Computed values

formula & space group & functional & result \\
\hline
Hf$_3$S$_8$Zr & R-3m & r²SCAN+rVV10 & m$_h$* (ab plane) 1.9 m_e; hole mass parallel to the c-axis 0.42 m_e \\
LaTiNbO6 & P-31c & DFT (r2SCAN) & m$_h$* (ab plane) 2.0 m_e; hole mass parallel to the c-axis 1.5 m_e \\
Au$_2$BaGeS$_2$Se$_2$ & C2 & r²SCAN+rVV10 & b-axis hole mass m$_h$,b 0.30 m_e; hole effective mass at 14° from the normal to the bc plane 0.47 m_e; hole eff. mass (14° from c) 1.7 m_e \\
F$_4$KMoNaO$_2$ & P4/nmm & DFT (r2SCAN) & m$_h$* (ab plane) 33 m_e; hole mass parallel to the c-axis 2.8 m_e \\
B$_2$O$_6$PbPd & R-3 & DFT (r2SCAN) & m$_h$* (ab plane) 1.9 m_e; hole mass parallel to the c-axis 2.8 m_e \\
Br$_6$Cl$_2$Mn$_3$Na$_2$ & R-3m & r²SCAN+U+rVV10 & m$_h$* (ab plane) 1.5 m_e \\
KMnSb & P4/nmm & r²SCAN+rVV10 & m$_h$* (ab plane) 0.51 m_e \\
F$_6$O$_{10}$Pr$_4$Se$_3$ & C2/c & DFT (r2SCAN) & hole effective mass at 16° from the normal to the bc plane 2.4 m_e; hole eff. mass (16° from c) 7.0 m_e; b-axis hole mass m$_h$,b 15 m_e \\